First-principles data

CoSi2(111) without adsorbates, its outer trilayer consisting of one Co plane between two Si planes, surface Co atom (bonded to 7 Si, and to Si of the adsorbate; 0.6 Å below the adsorbate-free surface's top heavy atom) beside reacted SiI4 (split into I2Si (on Co and Si) and 2 × I (on Co and Si)), areal coverage of 0.91 per square nanometer
functional: PBEsol ΔSCF on r²SCAN+rVV10 geometries
remark: its lab check passed, but had no case like this; other products may be lower
binding energy offset of the cobalt 2p3/2 photoemission peak from the substrate's own peak: 0.10 eV